First-principles data

| Formula | Method | Remark | Result |
|---|---|---|---|
| amorphous Si73Ba17Ge10 oxide | r2SCAN+rVV10 | a learned potential made the glass | density 3.115 g/cm³; modulus of elasticity 52.8 GPa; average cation CN 4.59; average bond length 1.963 Å; ΔE_f -2.91 eV atom⁻¹ |
| a-In28.3Zn14.6O57.1 | r2SCAN with HSE06's shift | a learned potential made the glass | refractive index at 633 nm 2.151 |
| amorphous Bi34Ti7Te59 oxide | r2SCAN+rVV10 | a learned potential made the glass | density 6.486 g/cm³; modulus of elasticity 43.4 GPa; average cation CN 4.66; average bond length 2.111 Å; ΔE_f -1.36 eV atom⁻¹ |
| amorphous In56Ga24Zn20 oxide | r²SCAN | a learned potential made the glass | ε_s 15.7 |
| a-Si23.8Al6.9Zr3.8O65.5 | r2SCAN with HSE06's shift | a learned potential made the glass | calculated Tauc gap 5.96 eV; refractive index at 633 nm 1.563 |
| a-InGeTeSe (atomic ratio In:Ge:Te:Se = 20:17:6:57) | r2SCAN with HSE06's shift | a learned potential made the glass; this method failed a lab check: Tauc gap, between like materials | calculated Tauc gap 1.44 eV |
| TiZrSi metallic glass (atomic ratio Ti:Zr:Si = 58:11:31) | r²SCAN | a learned potential made the glass | density 4.661 g/cm³; average coordination number 11.9; average bond length 2.863 Å; ΔE_f -0.454 eV atom⁻¹ |
| a-Sn22In9.1Hf3.8O65.2 | r²SCAN | a learned potential made the glass | ε_s 15.2 |
| a-Hf28.4Ta4.2O67.4 | r2SCAN with HSE06's shift | a learned potential made the glass | calculated Tauc gap 5.18 eV; refractive index at 633 nm 2.089 |
| a-Al20.8La7.5Y7.1Hf3.9O60.8 | r²SCAN | a learned potential made the glass | ε_s 14.9 |
| a-SiAsTe (atomic ratio Si:As:Te = 33:9:58) | r²SCAN | a learned potential made the glass | ε_s 11.6 |
| a-Al–B–O–N (28.8 at.% Al, 15.5 at.% B, 34 at.% O and 21.7 at.% N) | r2SCAN with HSE06's shift | a learned potential made the glass | calculated Tauc gap 5.13 eV; refractive index at 633 nm 1.774 |
| amorphous As22Sb12Te34Se32 | r2SCAN with HSE06's shift | a learned potential made the glass; this method failed a lab check: Tauc gap, between like materials | calculated Tauc gap 1.10 eV |
| a-La17.6Hf11.2Sr11.2O60 | r2SCAN with HSE06's shift | a learned potential made the glass | calculated Tauc gap 5.07 eV; refractive index at 633 nm 1.994 |
| a-Si19Ge14.3O66.7 | r2SCAN with HSE06's shift | a learned potential made the glass | calculated Tauc gap 5.87 eV; refractive index at 633 nm 1.528 |
| amorphous Hf63Zn37 oxide | r2SCAN+rVV10 | a learned potential made the glass | density 8.264 g/cm³; modulus of elasticity 121 GPa; average cation CN 5.57; average bond length 2.069 Å; ΔE_f -3.10 eV atom⁻¹ |
| amorphous As24Ge11.5Se64.5 | r2SCAN+D3 | a learned potential made the glass | formation energy E_f -0.0793 eV atom⁻¹ |
| a-Ta18.4Al5.6Zr5.6Si1.6O68.8 | r2SCAN with HSE06's shift | a learned potential made the glass | calculated Tauc gap 4.83 eV; refractive index at 633 nm 2.029 |
| a-GeTeS (atomic ratio Ge:Te:S = 47:20:33) | r2SCAN+rVV10 | a learned potential made the glass | density 4.354 g/cm³; modulus of elasticity 28.5 GPa; average coordination number 2.90; average bond length 2.471 Å; ΔE_f -0.0922 eV atom⁻¹ |
| amorphous Hf73Al22Ti5 oxide | r²SCAN | a learned potential made the glass | ε_s 18.1 |
| a-GeSeS (atomic ratio Ge:Se:S = 36:31:33) | r2SCAN with HSE06's shift | a learned potential made the glass | refractive index at 1550 nm 2.365 |
| a-Si24.5Mg13.2O62.3 | a learned potential | - | density 2.453 g/cm³; total atomic number density 73.64 atoms/nm³; average cation coordination 4.219 |
| a-In17.7Zn12.1Hf8.1Sn2.4O59.7 | r2SCAN with HSE06's shift | a learned potential made the glass | refractive index at 633 nm 2.078 |
| a-Zr30.8Ba3.8O65.4 | r2SCAN+rVV10 | a learned potential made the glass | density 5.390 g/cm³; modulus of elasticity 110 GPa; average cation CN 6.68; average bond length 2.224 Å; ΔE_f -3.63 eV atom⁻¹ |
| a-In26Zn8.9Sn5.7O59.3 | r2SCAN+rVV10 | a learned potential made the glass | density 6.633 g/cm³; modulus of elasticity 108 GPa; average cation CN 5.37; average bond length 2.118 Å; ΔE_f -1.74 eV atom⁻¹ |
| a-Ta13.9Ba13.5Zr5.3Si2.8O64.5 | r2SCAN with HSE06's shift | a learned potential made the glass | calculated Tauc gap 5.15 eV; refractive index at 633 nm 1.905 |
| amorphous In88W12 oxide | r2SCAN with HSE06's shift | a learned potential made the glass | calculated Tauc gap 2.83 eV; refractive index at 633 nm 2.114 |
| a-GeTeSe (atomic ratio Ge:Te:Se = 7:38:55) | r2SCAN+rVV10 | a learned potential made the glass | density 4.918 g/cm³; modulus of elasticity 15.9 GPa; average coordination number 2.20; average bond length 2.542 Å; ΔE_f 0.0370 eV atom⁻¹ |
| a-Si–Al–Ba–O–N (26.4 at.% Si, 6.8 at.% Al, 6.8 at.% Ba, 40.8 at.% O and 19.2 at.% N) | r2SCAN+rVV10 | a learned potential made the glass | density 3.409 g/cm³; modulus of elasticity 109 GPa; average cation CN 4.74; average bond length 2.053 Å; ΔE_f -2.45 eV atom⁻¹ |
| amorphous Ti87Pb13 oxide | r2SCAN with HSE06's shift | a learned potential made the glass | calculated Tauc gap 3.83 eV; refractive index at 633 nm 2.405 |
| amorphous Si61Ba30B9 oxide | r2SCAN with HSE06's shift | a learned potential made the glass | calculated Tauc gap 6.08 eV; refractive index at 633 nm 1.617 |
| amorphous Sb36Ge19Te28S17 | r2SCAN with HSE06's shift | a learned potential made the glass; this method failed a lab check: Tauc gap, between like materials | calculated Tauc gap 0.525 eV |